{"compound": "low-density amorphous structure of InGaZnO4 at 5.53 grams per cubic centimetre", "system": "In atom (neighbours O at 2.08, 2.12, 2.12, 2.19, 2.24 and 2.60 Å; nearest metal Ga at 3.12 Å), pristine, quenched model 3", "method": "HSE06 ΔSCF on r²SCAN geometries", "remark": "not checked against measurements; a learned potential made the glass", "indium 3d core-level binding energy minus its mean value in the film without defects [eV]": 0.24}